- rhombohedral Mn3ZnO7 [R-3]: DFT (PBE) largest local spin magnetic moment μ_spin 2.925 μB